Simulation summary

formula  symmetry  case  theory  result
Pd1 Sr2 Zn1  R3m, #160  -  DFT-r2SCAN  density 4.32 g/cm³; energy above competing phases -35 meV/atom; cohesive energy 2.77 eV/atom; states at Fermi level 0.56 per eV per atom
La2Si3O9  C2/c  (100) surface  DFT-r2SCAN  ionization energy 7.6 eV